We ran DFT (r2SCAN) on an O atom (bonded to 1 In, 2 Ga and 1 Zn; 3.96 Å from the defect) at interstitial H (charge -1; as H on metal; nearest metals Ga at 1.8 Å, Zn at 1.8 Å, Zn at 2.0 Å, Ga at 2.7 Å and In at 3.5 Å) in InGaZnO4 quenched into the amorphous state at 270 K ps⁻¹ (remark: not checked against measurements; a learned potential made the glass; usually not the lowest form at this charge; without the cell's charged background, about 0.2 eV higher per unit of positive charge; with the core hole its sign may differ) and found that its initial-state O 1s binding-energy shift (relative to its element's mean in the defect-free film) is 0.12 eV and its initial-state O 1s binding-energy shift (relative to the same atom without the defect) is -0.24 eV.